formula & symmetry & case & theory & energy of substitution [eV] \\
\hline
TiSn$_2$S$_6$ & P-3m1 & Sb substitutional on Sn, 1 in every 8 substituted & rev-vdW-DF2 & 0.91 \\